Calculated properties

regular arsenic-arsenic bond near the interface of Al2O3 with the arsenic-terminated (001) face of GaAs, 1.0 Å into the GaAs from interface 1, the upper As-terminated (001) face of GaAs against Al2O3, total charge 0, reaction: among the atoms of As-As + HF, a step that breaks As-H and forms As-H by HSE06 hybrid DFT (remark: one path at one site in one model; a more direct path may be much lower; not checked against measurements) => transition-state energy relative to the isolated neutral site and gas-phase HF -0.17 eV
regular network Al-O bond near the interface of a-SiO2 with an a-Al2O3 overlayer, 0.6 Å into the amorphous Al2O3 from interface 1, total charge 0, reaction: among the atoms of Al-O + HF, a step that breaks Al-O, Al-O, Al-F and O-H and forms Al-F, Al-F, O-H and O-H by r2SCAN+rVV10 (remark: one path at one site in one model; a more direct path may be much lower; not checked against measurements) => transition-state energy relative to the isolated neutral site and gas-phase HF 1.22 eV
oxygen vacancy near the interface of a HfO2/SiO2 bilayer on (001)-oriented Si0.5Ge0.5 strained to the lattice parameter of Si, 0.3 Å into the Si0.5Ge0.5 from interface 1, the upper (001) face of Si0.5Ge0.5 against SiO2, total charge 0, reaction: Si-Si + HF → Si-F + H-Si by r2SCAN meta-GGA (remark: one path at one site in one model; an end point may not be fully relaxed; more than one step, with one saddle converged; not checked against measurements) => transition-state energy relative to the isolated neutral site and gas-phase HF 1.28 eV